First-principles data

We ran DFT-r2SCAN on orthorhombic FeMn3Ta2 (Cmcm) and found that its K0 is 172 GPa.
When monoclinic IrZr4Si4 (C2/m) is calculated with DFT-r2SCAN, the K0 is 168 GPa.